MnFeIrO<sub>4</sub> (space group Imma, #74) was studied in DFT (r2SCAN), where its density ρ equals 7.76 g cm⁻³, its energy above the convex hull of competing phases equals 167 meV/atom, its crystal binding energy relative to isolated atoms equals 5.17 eV per atom and its density of states at the Fermi level equals 0.04 per eV per atom.